B2GP-PLYP-D3(BJ)//ωB97X-D3(BJ) predicts that the gas-phase ion-pair formation e⁻ + BMe(OtBu) → B(OtBu)⁺ (as loosely held pieces) + CH3⁻ + e⁻ (remark: not checked against measurements) has a thermochemical threshold at 0 K of 10.40 eV.

DD-r2SCAN predicts that Ti on La's site in hexagonal La2O3 (space group P-3m1) (in its lowest form at each charge) (remark: not checked against measurements) has a transition level ε(0/+1) measured from the VBM of 4.41 eV, a pressure coefficient of ε(+1/0) − EV of -19 meV/GPa and a d(EC − ET)/dp, +1/0 level of 22 meV/GPa.

PBE0-D3(BJ)//ωB97X-D3(BJ) predicts that the gas-phase ion-pair formation e⁻ + GeF4(NH3) → GeF4⁻ + NH3⁺ + e⁻ (remark: not checked against measurements) has a thermochemical threshold at 0 K of 9.25 eV.

r2SCAN+rVV10 gives an N atom (in N2; bonded to N) of reacted N2O (split into N2 (on Co) and O (on Si)) on adsorbate-free (111) surface of CoSi₂ with Si/Co/Si as its top three atomic layers (adsorption density 0.91 nm⁻²) (remark: other products may be lower) a length of the N–N bond of 1.11 Å and a height h above the top non-H atom of the adsorbate-free slab of 3.6 Å.